Simulation summary

Formula & Space group & System & Theory & Remark & Result \\
\hline
rhombohedral Bi$_2$PS & R$\bar{3}$m, rhombohedral & lattice parameters set to Bi$_2$AsS values & PET-MAD-S 1.6 (machine-learned potential) & doubtful: it relaxed to a cell whose proportions differ from the given one's by over 8% & softest optical mode frequency at q = 0 (negative if unstable) 44.73 cm-1 \\
monoclinic Cu$_2$InGaO$_4$ & P2/m, monoclinic & - & MS0 & doubtful & directionally averaged hole effective mass (harmonic mean) 1.127 m₀ \\
AlB2 & P6/mmm & - & PBEsol & - & electronic density of states near the Fermi level (within about 0.4 eV) 0.125 states/eV per atom; isotropically averaged Drude plasma energy 9.053 eV; Drude ħω_p (ab-plane component) 8.380 eV; Drude plasma energy ħω_p along the c axis 10.27 eV; (ρλ)_avg over directions 8.990 10⁻¹⁶ Ω m²; product of resistivity and electron mean free path in the ab plane 10.78 10⁻¹⁶ Ω m² \\
tetragonal IrNi$_2$InB & P4/mmm, tetragonal & - & PBEsol+DMFT & - & largest local d moment surviving at long times in the paramagnet 0.084 Bohr magnetons; maximum equal-time d-shell moment 0.998 Bohr magnetons; quasiparticle mass enhancement 1.230 \\
rhombohedral YInH$_6$ & R$\bar{3}$m, rhombohedral & - & rSCAN & doubtful: it includes the strain energy of another functional's geometry & formation enthalpy 0.07 eV per atom \\
rhombohedral Pb$_4$CdSTe$_4$ & R$\bar{3}$m, rhombohedral & -0.8% equibiaxial strain in (0001) & DD-r2SCANH & - & calculated smallest direct gap 1.184 eV \\
Pt2Pd3 & I4/mmm & +1% biaxial strain in the (110) plane & HSE06 & without LO-TO splitting & highest optical phonon frequency at Γ 200 cm-1 \\
orthorhombic RbSc$_2$Cl$_7$ & Cmmm, orthorhombic & -3% equibiaxial strain in (001) & PBEsol & - & mean atomic volume 24.4 Å³/atom \\